According to RPBE on r2SCAN+rVV10 geometries, a slab of Pca2_1 Hf0.5Zr0.5O2(111) in contact on both sides with the (111) surface of short-circuited iridium electrodes (6 cation planes thick, ordered alloy, fcc Ir strained to fit the film, abrupt single-domain model, polarization counted from cubic fluorite, with 1/2 H added for each outermost cation at its top interface, polarized away from the top interface) (remark: not checked against measurements; includes any change in the interface's reconstruction) has an energy change from the stoichiometric interface, relative to H2 at 0 K, uncorrected of -0.23 eV per H added.

According to r2SCAN+rVV10, a shorted capacitor of polar (Pca21) HfO2 (001) between Mo(110) electrodes (8 cation planes thick, bcc Mo strained to fit the film, abrupt single-domain model, polarization counted from cubic fluorite, with 1/2 H added for each outermost cation at its top interface, polarized away from the top interface) (remark: not checked against measurements; includes any change in the interface's reconstruction) has an energy change from the stoichiometric interface, relative to H2 at 0 K, uncorrected of -0.48 eV per H added.

According to r2SCAN+rVV10, a w-Al0.67Sc0.33N(0001) capacitor (Mo(110) electrodes, shorted, V = 0) (8 cation planes thick, ordered alloy with zigzag chains of the rarer cation, bcc Mo strained to fit the film, abrupt single-domain model, with 1/3 H added for each outermost cation at its top interface, polarized toward the top interface) (remark: not checked against measurements; includes any change in the interface's reconstruction) has an energy change from the stoichiometric interface, relative to H2 at 0 K, uncorrected of -0.60 eV per H added.